Computed values

At the LAK on r²SCAN geometries level, an O atom (bonded to 3 In at 2.05 to 2.18 Å) in amorphous In-Ga-Zn oxide (In:Ga:Zn = 10:1:1) (defect-free, quenched sample 2) (remark: such values missed their lab check; a learned potential made the glass) shows a quadrupole coupling C_Q of ¹⁷O of 3.48 MHz.
At the transition-state theory on rev-vdW-DF2//r²SCAN+rVV10 (no better than guessing on published processes) level, the initial uptake of HfCl4 after the inhibitor acetylacetone (enol) (100 Pa; a layer with a one-molecule gap in each cell wherever it stays) on Cu(111) (bare) vs. AlN(0001) (top Al atoms: 75% NH₂, 25% NH₃) (precursor at 10 Pa) (remark: this method missed its lab check on sticking probabilities; first steps on ideal surfaces, not a film's selectivity; the limits are for a further step that takes 1 s or no time; this approach missed its lab check on selectivity; uptake on Cu(111) may be too high) shows a lower limit of log10 of the uptake rate on Cu(111) over that on AlN (150 °C) of -8.0, a lower limit of log10 of the uptake rate on Cu(111) over that on AlN (250 °C) of -8.6, a lower limit of log10 of the uptake rate on Cu(111) over that on AlN (350 °C) of -8.9, a upper limit of log10 of the uptake rate on Cu(111) over that on AlN (150 °C) of 0.8, a upper limit of log10 of the uptake rate on Cu(111) over that on AlN (250 °C) of 1.6 and a upper limit of log10 of the uptake rate on Cu(111) over that on AlN (350 °C) of 2.1.